Compound, Symmetry, System, Method, Remark, Surface energy [J/m²]
Mg4Mn5Te3O18, "P-1, no. 2", (110) slab, r2SCAN, may be polar, 1.0